- the Σ3 (771)/(113)[1-10] asymmetric tilt grain boundary in fcc Cu: DFT-r2SCAN min. Cu-Cu interatomic distance, d_min 2.42 Å